| compound | space group | system | functional | remark | result | observed |
|---|---|---|---|---|---|---|
| stishovite (SiO2) | P42/mnm | Nb substituting for Si, 1 in 8 | PBE | doubtful: it includes the strain energy of another functional's geometry | substitutional energy 2.30 eV | - |
| CdSnS₂ | R3m | ultrathin sheet, N = 2 layers | r2SCAN+D3(BJ) | doubtful | VBM depth below vacuum 6.47 eV | - |
| cubic BAs | F-43m | - | PBE+D3 | doubtful: it includes the strain energy of another functional's geometry | formation energy from the elements -0.03 eV/atom | - |
| LaFe₄P₁₂ | Im-3 | Mn-for-Fe substitution (Mn_Fe), doped with 12.5% manganese | PBE | - | near-Fermi-level density of states (DOS, window half-width ≈ 0.4 eV) 0.292 states/eV per atom; spin polarization near E_F -36.29 %; net spin magnetisation per cell 2.404 μ_B; maximum atom-resolved spin moment 1.955 μ_B | - |
| elemental lead | - | (001) thin film, ~7 Å thick | PBE | - | work function Φ 3.71 eV | - |
| WSSe | P-3m1 | sheet, 2 layers | HSE06@PBE | - | conduction band minimum below the vacuum level 3.04 eV | - |
| rock-salt cadmium monoxide | - | In-for-Cd substitution (In_Cd), doped with 12.5% indium | r2SCAN | - | near-Fermi-level density of states (DOS, window half-width ≈ 0.4 eV) 0.059 states/eV per atom | - |
| Sn2SeTe | R-3m | (11-20) surface, 8.7 Å film | LDA | - | VBM depth below vacuum 4.79 eV | - |
| cubic dimagnesium germanide | - | In-for-Mg substitution (In_Mg), 1 out of 16 | PET-OMat-S+D3(BJ) (machine-learned potential) | - | substitutional energy 0.93 eV | - |
| CsCl-type CoSi | Pm-3m | (110) surface, 11.7 Å film | PET-OMat-S (machine-learned potential) | - | surface energy σ 0.82 J/m2 | - |
| NaHg | Cmcm | - | r2SCAN | doubtful: it includes the strain energy of another functional's geometry | formation energy from the elements -0.27 eV/atom | formation enthalpy = -45.2 kJ/mol (298 K) |
| In₄AlAs₅ | Cm | - | PBEsol | doubtful: it includes the strain energy of another functional's geometry | formation energy from the elements -0.23 eV/atom | - |
| (110)-oriented B2 IrAl surface | - | 8.5 Å thin film | PBE | - | work function Φ 5.06 eV | - |
| TeSe | P4/mmm | - | PBEsol | - | mean atomic volume 26.4 A^3/atom | - |
| Ba₄Nb₂O₉ | P6₃/m | K-for-Ba substitution (K_Ba) (site 3 of 3), 1 out of 8 | PBE | - | calculated widest DOS gap near the Fermi level E_F 3.865 eV; calculated energy gap between occupied and unoccupied states 0.000 eV | - |
| Hf2ZrC3 | P-3m1 | (10-10) surface, 8.6 Å film | PBE | - | average nearest-neighbor distance 2.196 Å; slab thickness d between the centres of the outermost atoms 7.190 Å; shortest interatomic distance 2.129 Å | - |
| PbCd₅SeS₄Te | Cm | - | HSE06@PBE | - | calculated band gap E_g 1.97 eV | - |
| AlBP₂ | P-4m2 | - | PBEsol+D3 | - | mean atomic volume 15.8 A^3/atom | - |
| R8 germanium | - | Sn at a substitutional site (Sn_Ge) (site 1 of 2), doped with 12.5% tin | PBEsol | doubtful: the cells may differ in a second way, such as a distortion that only some of them made, so their differences needn't come from the stated change | near-Fermi-level density of states (DOS, window half-width ≈ 0.4 eV) 0.247 states/eV per atom | - |
| Cs2Li2Br3Cl | P4mm | - | revPBE+D3(BJ) | - | calculated band gap E_g 4.48 eV | - |
| TaNbCN | P3m1 | neutral vacant Nb site (Va_Nb), 36 atoms/cell | PBEsol | - | near-Fermi-level density of states (DOS, window half-width ≈ 0.4 eV) 0.482 states/eV per atom | - |
| CsI | Fm-3m | (001) surface, 7.6 Å film | HSE06@PBE | - | VBM depth below vacuum 6.12 eV | CsI (Pm-3m): ionisation energy = 6.45 eV (photoelectric threshold) |
| yttrium hexaboride | Pm-3m | - | revTPSS | - | near-Fermi-level density of states (DOS, window half-width ≈ 0.4 eV) 0.121 states/eV per atom | - |
| indium(II) telluride | R3m | ultrathin sheet, N = 2 layers | HSE06@PBE | - | conduction band minimum below the vacuum level 3.77 eV | - |
| TiHfCN | R3m | neutral vacant C site (Va_C), 64 atoms/cell | r2SCAN | doubtful | near-Fermi-level density of states (DOS, window half-width ≈ 0.4 eV) 0.254 states/eV per atom | - |
| Ge₁₁Si | P1 | Sb-for-Ge substitution (Sb_Ge) (site 7 of 11), 1 out of 22 | PBE | doubtful | substitutional energy 0.45 eV | - |
| gallium monosulfide | R-3m | neutral vacant Ga site (Va_Ga), in-plane strain: +2.4% biaxial, plane: (0001), cell size: 64 atoms, μ_S at the S-rich limit | PBE+D3(BJ) | - | defect formation energy 1.08 eV | - |
| In₂SeS | P-6m2 | - | PBE+D3(BJ) | - | length of lattice vector a 3.943 Å; lattice parameter c 16.51 Å | - |
| LaTi₂BiO₆ | R32 | Cl-for-O substitution (Cl_O) (3-fold site), 1 out of 18 | r2SCAN | - | length of lattice vector a 5.807 Å; lattice parameter c 13.52 Å; average bond length at the dopant site (2 nearest neighbors) 2.526 Å; relative change in mean atomic volume 5.620 % | - |
| (110)-oriented TiVGe₂Si₂ surface | F222 | 10.3 Å thin film | r2SCAN | - | work function Φ 4.15 eV | - |
| (110)-oriented MnFePtCo surface | P4mm | 8.0 Å thin film | PBEsol | - | magnetic moment per atom 2.14 μB/atom | - |
| NiSi2 | - | (111) film, about 12 Å thick | PBE | - | work function Φ 4.55 eV | - |